Q: What does r2SCAN give for MgAl2Se4 (I-42m) (+3% biaxial strain in the (001) plane, other dimensions held)?
A: The strain energy is 14.45 meV/atom and the half-trace of the in-plane stress tensor (compression negative) is 2.852 GPa.

Task: estimate the PBEsol result for CaPtO₃ (No. 63).
Answer: Voigt–Reuss–Hill shear modulus 75.27 GPa, E_VRH 196.2 GPa, ν_VRH 0.303, isotropic aggregate V_P 5.667 km/s, polycrystalline transverse sound velocity 3.011 km/s and Θ_D (elastic) 446.1 K

Q: What does PET-OMat-S (machine-learned potential) give for WIr₂Rh (No. 63)?
A: The Voigt–Reuss–Hill shear modulus is 178.8 GPa, the E_VRH is 453.9 GPa, the highest phonon frequency at q = 0 for the cell used in the calculation is 224.2 cm⁻¹, the formation energy referenced to the P63/mmc phases of WIr₃ and WRh₃ is -12.06 meV/atom, the ν_VRH is 0.269 and the isotropic aggregate V_P is 5.444 km/s.

Q: What does WC give for MgTi5 (P-6m2)?
A: The average volume per atom is 17.5 Å3/atom.

Task: estimate the r2SCAN result for GaNbO4 (C2/m).
Answer: shortest interatomic distance involving Ga 1.894 Å

Task: estimate the PBEsol result for TiRuRh₂ (No. 123).
Answer: elastic constant C13 199.0 GPa, elastic constant C33 401.8 GPa, elastic constant C44 183.7 GPa, intraband plasma frequency ω_p (isotropic average) 6.661 eV, in-plane Drude plasma frequency 6.495 eV and bare c-axis plasma frequency ω_p,c 6.983 eV

Q: What does G0W0+BSE give for NaLaHfO₄ (No. 129) (at the lattice parameters of NaLaTiO₄) (remark: doubtful)?
A: The electron–hole binding energy of the lowest direct excitonic state is 0.800 eV and the n(589 nm) with excitonic effects is 1.940.

Task: estimate the optB88-vdW result for K3NbO4 (I4/mmm).
Answer: average volume per atom 16.2 Å3/atom

Task: estimate the r2SCAN result for ZnSiN2 (R-3m) (at 4 GPa).
Answer: calculated energy band gap 2.97 eV

Task: estimate the optB88-vdW result for VRh (No. 10) (remark: doubtful: it includes the strain energy of another functional's geometry).
Answer: formation enthalpy -0.40 eV atom⁻¹

Q: What does PBEsol give for Ta₂Si (No. 164) (-3% isotropic strain within the (10-10) plane) (remark: without LO-TO splitting)?
A: The highest Γ-point phonon frequency is 438 cm⁻¹.

Q: What does HSE06 give for tetragonal AgInSe₂?
A: The calculated smallest direct gap is 0.945 eV.
As measured, it has a band gap of 1.2 eV.

Q: What does PBEsol give for MgAgInSi (No. 8)?
A: The formation enthalpy is 0.04 eV atom⁻¹.

Task: estimate the WC result for ordered In₀.₇₅Al₀.₂₅N (No. 6).
Answer: average volume per atom 14.4 Å3/atom

Task: estimate the LDA result for Ga₂AlAs₃ (No. 164).
Answer: average volume per atom 18.3 Å3/atom

Task: estimate the r2SCAN+rVV10 result for CdB₂PbO₆ (No. 148).
Answer: average volume per atom 11.2 Å3/atom

Q: What does r2SCAN give for La₃YAs₄ (No. 65)?
A: The calculated energy band gap is 0.00 eV.

Task: estimate the PBEsol result for CrC (Fm-3m) (+0.8% biaxial strain in the (110) plane).
Answer: DOS within ~0.2 eV of E_F 1.099 states/eV per atom, avg. Fermi velocity v_F 2.716 10⁵ m/s, DOS spin polarization near E_F 39.92 %, maximum site-projected spin moment 0.749 μB, strain energy 1.776 meV/atom and half-trace of the in-plane stress tensor (compression negative) 4.140 GPa

Task: estimate the PBEsol result for VMo5 (Cmmm).
Answer: average volume per atom 14.9 Å3/atom

Task: estimate the MS2 result for Zr₄C₃O (No. 221).
Answer: average volume per atom 12.7 Å3/atom

Q: What does rVV10 give for In2TeS4 (C2/m)?
A: The bulk modulus B_0 is 21 GPa.

Task: estimate the r2SCAN result for BeZn₂CdTe₄ (No. 111).
Answer: volumetric mass density 5.543 g/cm3, average nearest-neighbor distance ⟨d_NN⟩ 2.574 Å, lattice parameter a 6.136 Å, unit cell dimension c 6.067 Å and ⟨d_NN⟩ (Te site, 4-fold coordination) 2.651 Å

Q: What does HSE06 give for BaPbHf₂O₆ (No. 8)?
A: The volumetric mass density is 8.338 g/cm3, the average nearest-neighbor distance ⟨d_NN⟩ is 2.108 Å, the lattice parameter a is 11.11 Å, the b-axis length is 4.020 Å, the unit cell dimension c is 7.174 Å and the conventional unit-cell parameter β is 97.47 degrees.

Task: estimate the WC result for BeZnTe₂ (No. 156).
Answer: calculated energy band gap 1.67 eV

Q: What does PBEsol give for CaCo₂O₆ (No. 162) ([11-20] axis strained uniaxially by +1.5%)?
A: The lowest optical-branch frequency at the BZ center (negative for an imaginary mode) is 176.3 cm⁻¹.

Task: estimate the rVV10 result for Bi₂Sb₂S₂Te₃Se (No. 8).
Answer: Voigt–Reuss–Hill shear modulus 19.35 GPa, E_VRH 49.00 GPa, highest phonon frequency at q = 0 for the cell used in the calculation 205.9 cm⁻¹, formation energy referenced to the Cm phases of BiSbSTe₂ and BiSbSSe₂ 14.40 meV/atom and ν_VRH 0.266

Q: What does PBEsol give for YPtP (P-6m2)?
A: The bulk resistivity at room temperature is 30.0 μΩ-cm.

Q: What does PET-MAD-S 1.6 (machine-learned potential) give for Pt₅Pd (No. 65) (sheared by +1.5% between the [001] and [100] axes)?
A: The lowest optical-branch frequency at the BZ center (negative for an imaginary mode) is 92.82 cm⁻¹.

Task: estimate the Stillinger-Weber (force field) result for CdHg4S3Te2 (Cm).
Answer: Θ_D (elastic) 177.6 K

Q: What does HISS give for Sr₂Bi₂O₂Te₃ (No. 12)?
A: The average volume per atom is 28.4 Å3/atom.

Task: estimate the LDA result for Rh₂Cu₃Al₃ (No. 189) (remark: doubtful: it includes the strain energy of another functional's geometry).
Answer: formation enthalpy -0.44 eV atom⁻¹

Q: What does r2SCAN give for CaIn₂Te₄ (No. 87)?
A: The electron effective mass m* is 0.31 m₀.